Calculated properties

rhombohedral TaNbC2 (space group No. 166), P dopant on a C site (P_C), 1 in 14 by r²SCAN => density of states within about 0.4 eV of the Fermi energy 0.330 states/eV per atom